We ran rev-vdW-DF2 on the band of the Hf-N stretch of N bonded to two C and Hf (mixed with the rock of CH3 bonded to C; the higher in wavenumber of 2 such; one mode per cell) at the reacting site before the step O-H* + O-Hf(NEtMe)3* → (O)2Hf(NEtMe)2* + HNEtMe (earlier: Hf(NEtMe)4 binds at O-H and loses NEtMe as HNEtMe) on a-SiO<sub>2</sub> with 4.1 surface OH sites per nm² (1.5 nm² per periodic cell) (remark: one small patch, and a learned potential made the glass) and found that its average length of the stretching bonds is 2.016 Å.